Simulation summary

* orthorhombic Nb2IrPtSi2 (niobium iridium platinum silicide) in Pmc21, superlattice with 1/1 periodicity: r2SCAN meta-GGA density of states within about 0.4 eV of the Fermi energy 0.445 states/eV per atom
* MnP-type PdSn: optB88-vdW density of states within about 0.4 eV of the Fermi energy 0.286 states/eV per atom